Calculated properties

Q: What does MACE-MPA-0 (machine-learned potential) give for As2 Nb3 P2 Ta1 (Cm) (under biaxial strain of -3.6% in the (001) plane, other dimensions fixed) (remark: without LO-TO splitting)?
A: The top zone-centre optical mode is 411 cm⁻¹.

Q: What does r²SCAN give for Al2 Rh1 (C2/m)?
A: The crystal density is 6.043 g/cc, the mean nearest-neighbour distance is 2.579 angstrom, the unit-cell parameter a is 8.769 angstrom, the cell length b is 2.877 angstrom, the c lattice constant is 7.348 angstrom and the ∠(a, c) of the conventional cell is 111.6 °.

Q: What does SevenNet-0 (machine-learned potential) give for In3 Os1 Sc2 (P4/mmm) (remark: doubtful: the cell is unstable against strain in DFT)?
A: The C44 is 6.18 GPa, the Poisson's ratio from the Hill-averaged bulk and shear moduli is 0.416, the longitudinal wave velocity of the polycrystalline aggregate is 3.137 km s⁻¹, the transverse acoustic velocity vT in polycrystalline form is 1.190 km s⁻¹ and the Debye temperature from elastic wave velocities is 143.4 K.

Q: What does r²SCAN give for Ag1 C2 Li1 (P-6m2)?
A: The volume per atom is 16 Å³/atom.